DFT results

Within PBEsol, Rb2Al2SeS3 [Pm] is found to have a cell volume per atom of 31.8 Å3/atom.